Calculated properties

Formula; System; Functional; Remark; Result
polar o-phase (Pca21) HfO₂ (001) film with 6 layers of metal ions and vacuum on both sides; [001] polar axis, two-sided H₂O adsorption, 2 per side per 26 Å² cell, sides defined by the as-cut polarization; r2SCAN+rVV10; "not checked against measurements; the film left that phase as it relaxed, and what it became depends on the search"; "⟨d_M–O⟩ for μ_3-O at the negative polar surface 2.07 Å; average Bader charge of 3-fold cation-coordinated oxygen at the negatively polarized surface -1.29 e"
a free-standing (110) film of 4 cation layers cut from rutile (P42/mnm) SnO2; 2×1 cell, with 2 NH3 taken up on each face per 43 Å² cell; r2SCAN+rVV10; not checked against measurements; "avg. bond length of surface O (CN = 3) 2.06 Å; mean QTAIM charge of surface O with 3 nearest-neighbour cations -1.31 e; mean surface M–(μ_1-OH) distance 2.07 Å; average q_Bader of surface OH bound to 1 cation -0.70 e"